First-principles data

RhSbSe (P2₁3), Ge at the Sb position (Ge_Sb), 1 in every 16 substituted
functional: PET-OMAD-S (machine-learned potential)
energy of substitution: 0.31 eV

AgAuMg₂ (Fm-3m), Cd at the Au position (Cd_Au), 1 in every 16 substituted
functional: r2SCAN+D3(BJ)
remark: doubtful
energy of substitution: 1.21 eV

CrNaSe₂ (P-3m1), Co at the Cr position (Co_Cr), 1 in every 9 substituted
functional: r2SCAN+rVV10
energy of substitution: 1.81 eV

hexagonal GaTe (P63/mmc), Au substituting for Te, 1 in 16
functional: HSE06+D3(BJ)
remark: doubtful: it includes the strain energy of another functional's geometry
energy of substitution: 2.19 eV

MgSc2TaN4 (P2/m), Mo substituting for Ta, 1 in 4
functional: r2SCAN meta-GGA
energy of substitution: 2.07 eV

WZrN₂ (P-6m2), O at the N position (O_N) (next to 2 W and 3 Zr), 1 in every 16 substituted
functional: DFT (PBEsol)
energy of substitution: -1.15 eV

Tl₂Cd₃Sb₃ (P-1), P at the Sb position (P_Sb) (next to 3 Cd and 1 Sb), 1 in every 12 substituted
functional: DFT (PBEsol)
energy of substitution: 0.11 eV

hexagonal beta-CuCNS, Rh at the Cu position (Rh_Cu), 1 in every 8 substituted
functional: r2SCAN+rVV10
energy of substitution: 1.86 eV

Mo (Im-3m), Na substituting for Mo, 1 in 32
functional: PET-MAD-S 1.6 (machine-learned potential)
energy of substitution: 2.50 eV

NiCu₃Te₄ (P-43m), Br at the Te position (Br_Te), 1 in every 16 substituted
functional: DFT (PBEsol)
energy of substitution: -0.62 eV

NaLa2RuO6 (P21/c), Mg substituting for Na, 1 in 4
functional: r2SCAN+D3(BJ)-ATM
remark: not the ground state
energy of substitution: -2.05 eV

Pt₁₂WMg₃ (P4/mmm), Sn at the Mg position (Sn_Mg) (site 1 of 2), 1 in every 6 substituted
functional: N12
remark: doubtful
energy of substitution: 0.06 eV

CuPd₄ (I4/mmm), Zn at the Cu position (Zn_Cu), 1 in every 5 substituted
functional: DFT (PBEsol)
energy of substitution: -1.17 eV

Al₉InSb₁₀ (P1), Ti at the Al position (Ti_Al) (site 9 of 9), 1 in every 18 substituted
functional: MACE-MPA-0 (machine-learned potential)
energy of substitution: 1.08 eV

Al₅RhMoW (P4/mmm), Zn at the Al position (Zn_Al) (next to 6 Al, 2 Mo, 2 Rh and 2 W), 1 in every 20 substituted
functional: HSE06 hybrid DFT
energy of substitution: 0.75 eV

Ni₅Ge₃ (P6₃/mcm), Si at the Ge position (Si_Ge), 1 in every 12 substituted
functional: PET-MAD-S 1.6 (machine-learned potential)
energy of substitution: -0.73 eV